Calculated properties

rhombohedral AlBN2 [No. 160], substitutional Zn on the Al site, substitution level 1/7 by DFT (r2SCAN) -> net spin moment of the cell 1 μB, largest spin moment on one atom 0.136 μB
stannite-type SnCoCu2S4, neutral vacancy on the Sn sublattice, 32-atom simulation cell by DFT-LDA (remark: doubtful: the moment doesn't fit the electron count, so bands are partly filled on this k-mesh) -> net spin moment of the cell 2.603 μB, largest spin moment on one atom 1.639 μB
rhombohedral ordered Ga0.8Al0.2As [No. 160], substitutional Fe on the Ga site (site 3 of 4), substitution level 1/12 by DFT (PBEsol) (remark: doubtful: the moment doesn't fit the electron count, so bands are partly filled on this k-mesh) -> net spin moment of the cell 3.938 μB, largest spin moment on one atom 2.893 μB
TiO2-II [No. 60], substitutional Nb on the Ti site, 25% Nb-doped by DFT (PBEsol) -> net spin moment of the cell 0.992 μB, largest spin moment on one atom 0.289 μB
trigonal SnHfS4 [No. 164], neutral vacancy on the Hf sublattice, 24-atom simulation cell by PBE+D3(BJ) (remark: doubtful: the moment doesn't fit the electron count, so bands are partly filled on this k-mesh) -> net spin moment of the cell 1.875 μB, largest spin moment on one atom 0.275 μB
monoclinic NaO4I [No. 15], substitutional F on the O site, substitution level 1/16 by DFT (r2SCAN) -> net spin moment of the cell 1 μB, largest spin moment on one atom 0.216 μB
monoclinic ordered YTa0.5Nb0.5O4 [No. 5], neutral interstitial Nb, 24-atom simulation cell by DFT (PBEsol) -> net spin moment of the cell 1 μB, largest spin moment on one atom 0.311 μB
InP, neutral H interstitial, 32-atom simulation cell by PBE+D3(BJ) (remark: doubtful) -> net spin moment of the cell 0.000 μB, largest spin moment on one atom 0.000 μB